Pd3La2GeSi4 [P-4m2, #115] | DFT-r2SCAN | colour parameter L* 77 | colour parameter a* 0.00 | b* 2 | chroma C* 2
LaY3Pt2 [Pmc21] | DFT-r2SCAN | colour parameter L* 78 | colour parameter a* -1 | b* 13 | chroma C* 13
Y5Mo2C7 [Cmmm] | DFT-r2SCAN | colour parameter L* 71 | colour parameter a* -2 | b* 2 | chroma C* 3
Al3Ga4MgLa2 [P-4m2, #115] | DFT-r2SCAN | colour parameter L* 82 | colour parameter a* 0.00 | b* -1 | chroma C* 1